{"formula": "SrCu2Zn2", "sg": "I4/mmm", "xc": "r2SCAN", "absorption of a small sphere in water (400 to 700 nm) [μm²/μm³]": 24, "absorption of a small sphere in water (700 to 1350 nm) [μm²/μm³]": 3.1}